Li$_{3}$MnFe$_{2}$O$_{6}$ in #12
functional: PBE+U
E$_{form}$: -2.0 eV atom⁻¹

AuPb$_{4}$ in #68, relaxed from Aea2
functional: AM05
remark: doubtful: it includes the strain energy of another functional's geometry
E$_{form}$: 0.0 eV atom⁻¹